Calculated properties

With r²SCAN+rVV10, we obtain for TiSiC2 (space group P3m1) (remark: doubtful) an average electron effective mass of 2.04 mₑ. With PET-OMat-S (machine-learned potential), we obtain for Ta2Be (space group I4/mcm) a volume per atom of 14.9 Å^3/atom.